Mo2SeS3, atomically thin sheet, +1.6% biaxial strain in its plane | HSE06@PBE | theoretical band gap 1.84 eV